crystal; system; theory; remark; binding energy Eb of the carbon 1s level with respect to the Fermi energy after calibration to one experimental line [eV]
bare NiAl(110) surface; "C atom (bonded to 2 H, C and Ga; C-C 1.52 Å, C-Ga 2.10 Å; one of 2 alike) of intact adsorbed GaEt3, coverage 1.08 per nm²"; r²SCAN ΔSCF on r²SCAN+rVV10 geometries; "its lab check passed, but had no case like this; at best metastable, as a reacted form is lower"; 283.29
clean Mo(110) surface; "C atom (bonded to H and 2 C, and to Mo of the surface; C-C 1.43 to 1.46 Å, C-surface Mo 2.21 Å; one of 3 alike) of intact adsorbed benzene, coverage 0.89 per nm²"; PBEsol ΔSCF on r²SCAN+rVV10 geometries; its lab check passed, but had no case like this; 284.06